DFT results

| compound | space group | method | remark | mixing enthalpy with respect to P3m1 GeGaSbSe and P3m1 GeGaSbS [meV/atom] |
|---|---|---|---|---|
| Ge3Ga3Sb3SeS2 | #157 | PBEsol+D3(BJ) | doubtful: it relaxed to a cell whose proportions differ from the given one's by over 8% | -0.893 |